Calculated properties

- NaAlSi, (100) surface slab, ~8 Å thick, outermost Al replaced by Tl: DFT (LDA) work function 3.92 eV